Computed values

When MgCd₄O₅ (I4̄) is calculated with PBEsol+D3(BJ), the theoretical smallest valence-to-conduction band gap at the same k-point is 0.222 eV. When Cs₂YbCl₄ (I4/mmm) (+1.5% (001) biaxial strain) is calculated with PBEsol (remark: doubtful), the unit-cell edge length a is 5.346 Å, the distance from chlorine to the closest atom in its first coordination shell is 2.655 Å and the maximum distance from Cl to its first-shell neighbors is 2.673 Å. We ran AM05 on Ba₃MgO₄ (P6₃/mmc) and found that its formation energy is -2.40 eV/atom. We ran r2SCAN+D4 on Ba₂Lu₂O₅ (P4/mmm) (remark: without LO-TO splitting) and found that its top zone-centre optical mode is 729 cm⁻¹.